Computed values

CoPtNiAl$_{3}$ [#99] (cell parameters taken from IrPtNiAl$_{3}$) was studied in PBE, where its net spin moment equals 0.06 Bohr magnetons per atom.
VSe [#194] was studied in HSE06 (remark: not the ground state), where its net spin moment equals 1.48 Bohr magnetons per atom.